[GGA-PBEsol] LaVO4 (I41/a), at 1.5 GPa: enthalpy relative to the I41/amd structure = 9.810 meV/atom